At the r2SCAN+rVV10 level, polar o-Hf₀.₅Zr₀.₅O₂ with 12.5% of the cations replaced by Ce (clamped to the polar phase's (001) plane at -2% biaxial strain, in its own lowest orientation, one quasi-random Hf14Zr14Ce4O64 cell) (remark: not checked against measurements) shows an energy relative to the polar Pca21 film of -24.1 meV per formula unit.
At the PBEsol level, the band of the Mo-O stretch of O bonded to Hf and Mo (one mode per cell) at the reacting site after the step O-MoF5* + H2O → O-MoF4(OH)* + HF (earlier: MoF6 binds at O-H and loses F as HF) on hydroxylated monoclinic HfO2(-111), with 2.3 terminal OH and 2.3 bridging OH per nm² (1.3 nm² cell) (remark: not checked against measurements; other bonds also changed, which the equation doesn't show; the product may have lower forms; rough, from few k-points) shows an infrared intensity (per cell, summed over both in-plane directions) of 400 km/mol.
At the r2SCAN molecular dynamics level, the recoil ejection of Cu from the surface of surface obtained by adding 18.2 H atoms per nm² to bare Cu(111) (kick along the outward normal to the Cu atom, which has 9 Cu-Cu and 3 Cu-H bonds to the surface and lies 0.85 Å below the highest atom, 0.66 nm² cell at 0 K, one trajectory after a recoil of 5.688 eV) shows a greatest force pulling the Cu back of 2.51 eV/Å, a rise of the Cu at the greatest force of 2.42 Å, an angle of its flight from the normal (as the Cu comes clear) of 0 degrees, a kinetic energy of its lateral motion (as the Cu comes clear) of 0.00 eV, a kinetic energy of the slab (as the Cu comes clear) of 0.18 eV and a largest displacement in the slab (as the Cu comes clear) of 0.20 Å.
According to rev-vdW-DF2, the reaction ZrCpCl3* + SiI3* → ZrCpCl2* + SiClI3* on Si-terminated ZrSi2(021) (axes c < a < b) (remark: this method missed its lab check; the saddle has no imaginary mode on a rigid slab; close to its periodic image, so may depend on the cell's size; a lower path, on which other bonds change too, may exist) has an activation barrier from the separately adsorbed reactants of 1.05 eV.
At the r2SCAN ΔSCF on r2SCAN+rVV10 geometries level, a C atom (in a molecule with no bond to the surface; bonded to 3 H and O) of intact adsorbed SiMe3(OMe) on Si(100)-(2×1), with one OH and one H on each dimer, and every OH on the same side of the row (coverage 0.85 per nm²) (remark: its lab check passed, but had no case like this; the surface is metastable, as it has a lower form) shows a core-level C 1s binding energy (from the vacuum level of the adsorbate-free surface, calibrated to one measured line) of 291.84 eV.
According to LAK on r2SCAN geometries, a Zn atom (neighbours O at 1.94, 1.96 and 1.98 Å; nearest metal Zn at 2.64 Å; 1.86 Å from the defect) with the most spin in its sphere at an O vacancy with one H 2.1 Å away (charge 0; as H on metal; the missing O was bonded to 1 In, 1 Ga and 2 Zn; the metals nearest to the vacant site are Zn at 1.6 Å, Zn at 1.9 Å, In at 2.2 Å, Ga at 3.0 Å and Ga at 3.5 Å) in amorphous oxide with a metal composition of In:Ga:Zn = 1:1:2 (remark: a learned potential made the glass; it may ionize in a larger cell; this form is never the stable one in HSE06) has a net s spin on the atom (in its PAW sphere) of 0.057 electrons, a net p spin on the atom (in its PAW sphere) of 0.058 electrons and a net d spin on the atom (in its PAW sphere) of 0.006 electrons.
At the r2SCAN level, (100) cleavage through a layer of interstitial He in cubic Mo in #229 (2.52 He per nm² or 1 per 4 primitive cells of the plane, neutral cell, cut between atomic planes 1.58 Å apart, with He on the relaxed surface after cleaving) (remark: r2SCAN probably overstates the clean faces' magnetism; the guest has left the surface) shows a Bader charge of He of 0.00 e.
According to rev-vdW-DF2, the reaction AlH2* + NiCl2* → AlH2Cl* + NiCl* on Al-terminated NiAl(100) (remark: this method missed its lab check) has an activation barrier from the separately adsorbed reactants of 0.38 eV.
At the ωB97M-V/SMD//B3LYP-D4 level, Si–O bond cleavage in SiF₃-OSiH₃ (a cluster model of SiO₂) by OH⁻ in aqueous solution (1 further explicit water, etchant at 1 mol/L, associative path) (remark: this method missed its lab check; the change with temperature is unreliable; with so few waters the barrier may be far off) shows a Gibbs energy barrier at 80 °C (largest rise from the reactants or any minimum reached first) of 86.8 kJ/mol and a log10 of the Eyring rate per bond in s⁻¹ (80 °C, 1 mol/L of etchant) of 0.0.
At the r2SCAN level, Ba_In in cubic ordered In₀.₂₅Al₀.₇₅As in #215 (an ordered alloy) shows a unpaired electrons (charge +1) of 0.0, a unpaired electrons (charge 0) of 1 and a unpaired electrons (charge -1) of 0.0.
According to HSE06-D3(BJ)//r2SCAN+rVV10, the etch step (*NH)Si(CH3)3 + HCl(g) → *NH2 + SiCl(CH3)3(g) (HCl breaking the last Si-N back bond) on α-cristobalite SiO2(101) with 4.9 single silanols per nm² (1.63 nm² cell) (remark: r2SCAN+rVV10 missed its lab check on barriers; a higher saddle may lie on the way; the saddle covers only a later part of the step; the saddle covers only part of the step) has a reverse barrier (from the adsorbed products) of 0.96 eV.
According to r2SCAN, an O atom (bonded to 3 In and 1 Zn; 3.19 Å from the defect) at an O vacancy holding one H (charge -1; as H on metal; the missing O was bonded to 1 In, 1 Ga and 1 Zn; nearest metals Zn at 1.9 Å, Ga at 1.9 Å, In at 2.2 Å, Ga at 3.2 Å and In at 3.7 Å) in amorphous oxide with a metal composition of In:Ga:Zn = 3:2:1 (remark: such values missed their lab check; a learned potential made the glass; metals trap two of the electrons, and in HSE06 such forms are almost never as stable as charge +1) has a quadrupole coupling C_Q of ¹⁷O of 2.53 MHz and a field-gradient asymmetry η of 0.50.
At the HSE06 ΔSCF on r2SCAN+rVV10 geometries level, a Si atom (in C4H13N2Si; bonded to H and 2 N, and to N of the surface) of the adsorbed product of the step N-SiH2(NHtBu)* + NH2 → N-SiH(NH2)(NHtBu)* + H (earlier: SiH2(NHtBu)2 binds at N-H and loses NHtBu as tBuNH2) on (0001)-oriented β-Si₃N₄ with surface concentrations of 6.0 × 10¹⁴ NH₂/cm² and 6.0 × 10¹⁴ NH/cm² (coverage 0.67 per nm²) (remark: not checked against measurements; the product may have lower forms) shows a core-level Si 2p3/2 binding-energy shift (relative to Si bonded to 2 H and 2 N in gaseous SiH2(NHtBu)2) of -1.17 eV.
At the DD-PBE0 on HSE06 geometries level, the Vac_C-Vac_C associate in cubic diamond (C) (charge -1, spin 1/2, about Cs symmetry, nucleus: C with 3 C at 1.49 to 1.51 Å, 3.04 Å from the atom with the most spin, mean of 2 alike) (remark: may be spin-contaminated) shows an isotropic ¹³C hyperfine coupling a of -190 MHz, an axial ¹³C hyperfine coupling b (A∥ = a + 2b) of -51.0 MHz and a net spin on the atom (in its Voronoi cell) of -0.486 electrons.
At the RPBE//rev-vdW-DF2 level, the reaction Ru(CH3C(O)CHC(CH2)O)(acac)2* → Ru(acac)2* + CH3C(O)CHC(CH2)O* on Al/Ru-terminated RuAl(110) (acac: acetylacetonate) (remark: a much lower path may exist; the saddle is mainly another motion than the bond's breaking) shows an activation barrier from the adsorbed reactant of 1.51 eV.
According to r2SCAN on HSE06 geometries, vanadium (V, which isn't a vacancy) on Ga's site in InGaZnO4 in P2/m (Ga and Zn ordered in rows, charge 0, spin 1, about Cs symmetry, nucleus: O with 1 Ga at 1.88 Å, 1 V at 1.93 Å and 1 Zn at 2.00 Å, 1.93 Å from the atom with the most spin, mean of 2 alike) has a quadrupole coupling eQVzz/h of ¹⁷O of 4.57 MHz and a net spin on the atom (in its Voronoi cell) of 0.025 electrons.